Simulation summary

Task: estimate the r2SCAN+rVV10 result for the (100) intermetallic CoCuAl surface in P21/m (film thickness 15.4 Å).
Answer: magnetic moment per atom 0.6 μB per atom

Task: estimate the HSE06 result for the (10-11) surface plane of barium iron hydride BaFe2H6 in P6/mmm (film thickness 6.2 Å).
Answer: magnetic moment per atom 0.6 μB per atom